DFT-PBEsol run on cubic Ni2CoPd (space group F-43m) finished: formation energy from the elements = 0.17 eV per atom
WC run on trigonal GaAlSbBi (space group P3m1), +0.75% (0001) biaxial strain finished: V/N = 30.6 Å³/atom
DFT-PBE run on rhombohedral Al2PAs (space group R3m), +2.4% biaxial (0001) strain at constant perpendicular cell length (remark: without LO-TO splitting) finished: highest optical phonon frequency at Γ = 393 cm^-1
PBE+D3(BJ) run on orthorhombic VMo2WS8 (space group Pmm2), +3% (001) biaxial strain finished: V/N = 17.9 Å³/atom